formula & symmetry & functional & transverse speed of sound in a polycrystal [km/s] & elastic Debye temperature [K] \\
\hline
tetragonal Mn₂OsAl₃ & P4/mmm & DFT (PBEsol) & 2.944 & 418.1 \\
Al3As2Sb & I-4m2 & DFT (PBEsol) & 2.987 & 338.8 \\
monoclinic K₂CaI₄ & C2/m & DFT (PBEsol) & 1.375 & 132.3 \\
monoclinic Ga₃AlSb₃As & Cm & DFT (PBEsol) & 2.522 & 277.7 \\
monoclinic OsRuFe₂P₈ & C2/m & DFT (PBEsol) & 4.854 & 671.0 \\
orthorhombic MgCd₂Zn₃S₆ & Pmm2 & DFT (PBEsol) & 2.425 & 291.8 \\
Sr6Ir3ZnCd2 & Cm & MACE-MPA-0 (machine-learned potential) & 1.303 & 132.4 \\
orthorhombic ZnCd₃S₂Te₂ & Fmm2 & DFT (PBEsol) & 1.795 & 198.8 \\
orthorhombic BaYAgS₃ & Cmcm & DFT (PBEsol) & 2.421 & 281.1 \\
monoclinic ordered CaS₀.₈Se₀.₂ & C2/m & DFT (PBEsol) & 3.696 & 428.8 \\
tetragonal SrFe₂S₄ & I4/m & HSE03 & 1.992 & 228.2 \\
Ga2AsPSe6Te2 & P1 & DFT (PBEsol) & 1.483 & 164.4 \\
LuWN3 & Pm & DFT (PBEsol) & 2.400 & 329.7 \\
orthorhombic LuRhPtAu & Pmmm & DFT (PBEsol) & 2.214 & 289.4 \\
monoclinic HgPb₂ICl₃ & Cm & DFT (PBEsol) & 0.884 & 89.42 \\
tetragonal ordered In₀.₄Al₀.₆Sb & I-4m2 & r2SCAN meta-GGA & 2.409 & 252.2 \\
triclinic RbScC₂S₅O & P1 & DFT (PBEsol) & 1.702 & 204.2 \\
orthorhombic ZnNi₂V₂O₈ & Cmce & MACE-MPA-0 (machine-learned potential) & 3.471 & 512.0 \\
monoclinic HfZr₃Ta₂Nb₂Ge₄ & C2 & SevenNet-l3i5 (machine-learned potential) & 2.319 & 292.1 \\
monoclinic V₃Co₂Ir & C2/m & MACE-MPA-0 (machine-learned potential) & 2.779 & 400.1 \\
Mn4Fe2AlPb & I4/mmm & SevenNet-0 (machine-learned potential) & 2.405 & 338.0 \\
rhombohedral NbAl₃ & R-3m & r2SCAN meta-GGA & 4.184 & 553.1 \\
rhombohedral W₃P₂N & R32 & PET-OMAD-S (machine-learned potential) & 2.786 & 396.7 \\
orthorhombic Ba₂Sr₂ZnCd & Amm2 & PET-MAD-S 1.6 (machine-learned potential) & 1.553 & 147.4 \\